DFT results

Compound & Space group & System & Theory & Result \\
\hline
HfTiMoPd & P4mm & +3.6% biaxial strain in the (001) plane, other dimensions held & LDA+SOC & density of states N(E) averaged over approximately E_F ± 0.2 eV 0.748 states/eV per atom; Fermi-surface average of v_F 3.383 10⁵ m/s \\
LuHBrI & P-3m1 & P-3m1 order with 25% unlike pairs & r2SCAN+D3(BJ) & E_rel (reference: P-3m1 ordering, 10% unlike pairs) 0.140 meV/atom \\
NiPd3 & Cmmm & - & WC & net spin moment 0.40 Bohr magnetons per atom \\
Ca4NiO6 & R-3c & - & DFT (r2SCAN) & elastic constant C33 265.7 GPa; elastic constant C44 73.51 GPa; Hill-averaged Poisson ratio 0.257; longitudinal wave speed c_L in a polycrystal 7.510 km/s; v_t (polycrystal) 4.297 km/s; elastic-constant Debye temperature T_D 618.9 K \\